DFT results

[DFT-r2SCAN] N dangling bond (backed by two Si) near the interface of SiO2 on Si3N4 (model 2), 0.9 Å into the amorphous Si3N4 from interface 2 (remark: one site in one model; one charge is only metastable; the defect moves or rebonds away from this site; the same calculation in HSE06 missed its lab check): (+1/0) charge transition level above the VBM of amorphous Si3N4 = -1.16 eV